α-lanthanum(III) sulfide by HSE06+D3 => E_form -2.55 eV atom⁻¹ [experimental value: formation enthalpy = -2.668 eV/atom (orthorhombic)]
lutetium iron scandium oxide LuFe2ScO6 [P3, no. 143] by r²SCAN => E_form -2.77 eV atom⁻¹